* In3PAsSb (space group Cm), (010) surface, 4.4 Å film: WC (remark: doubtful: it includes the strain energy of another functional's geometry) surface energy 0.46 J m⁻²
* InAl2P3 (space group P3m1), (11-20) surface, 6.0 Å film: PET-OMAD-S+D3(BJ) (machine-learned potential) surface energy 1.18 J m⁻²
* rutile-type MgF₂ (001) surface, 4.6 Å film: revTPSS (remark: doubtful: it includes the strain energy of another functional's geometry) surface energy 1.09 J m⁻²
* corundum-type Ti₂O₃ (0001) surface (space group No. 167), 4.7 Å film: r²SCAN (remark: doubtful: it includes the strain energy of another functional's geometry) surface energy 1.31 J m⁻²
* GeSiO₄ (110) surface (space group No. 20), 10.1 Å film: PBE+D3 (remark: doubtful: it includes the strain energy of another functional's geometry) surface energy 1.01 J m⁻²
* tantalum vanadium oxide TaVO₅ (space group No. 11), (010) surface, 7.5 Å film: PBE+U (remark: doubtful: it includes the strain energy of another functional's geometry) surface energy 0.56 J m⁻²
* YScInN3 (space group Imm2), (010) surface, 7.1 Å film: PBE surface energy 0.90 J m⁻²
* Al₃PAsSb (010) surface (space group No. 8), 4.1 Å film: r²SCAN (remark: doubtful: it includes the strain energy of another functional's geometry) surface energy 0.63 J m⁻²
* Fe-Co-Pt-Ni compound Fe₃CoPtNi (space group No. 38), (010) surface, 3.7 Å film: PBE surface energy 2.23 J m⁻²
* Ag-Al compound AgAl₃ (space group No. 166), (010) surface, 7.2 Å film: r²SCAN (remark: doubtful: it includes the strain energy of another functional's geometry) surface energy 0.95 J m⁻²
* WC-type NbN (space group P-6m2), (11-20) surface, 10.2 Å film: LDA surface energy 3.39 J m⁻²
* GeSi₂C₂Sn (010) surface (space group No. 8), 5.2 Å film: PBE surface energy 1.28 J m⁻²